| Formula | System | Method | Remark | Initial-state σ(ΔEB) of O 1s across atoms [eV] | Lowest O 1s binding energy relative to the mean over O atoms (initial state) [eV] | Highest O 1s binding energy shift from the atoms' average in the initial-state approximation [eV] |
|---|---|---|---|---|---|---|
| amorphous In-Ga-Zn oxide (In:Ga:Zn = 4:1:1) | 102 O atoms, defect-free, quenched sample 6 | DFT-r2SCAN | not checked against measurements; a learned potential made the glass | 0.33 | -0.81 | 0.69 |